First-principles data

Q: What does DFT (r2SCAN) give for orthorhombic Cr5Rh6Ir (space group Immm)?
A: The energy above hull is 7 meV/atom.